DFT results

Task: estimate the r2SCAN+rVV10 result for BiSc2F3 (P2/m).
Answer: formation energy from the elements -3.10 eV atom⁻¹

Task: estimate the r2SCAN+rVV10 result for LaTiSbS₆ (P2₁/c).
Answer: formation energy from the elements -1.24 eV atom⁻¹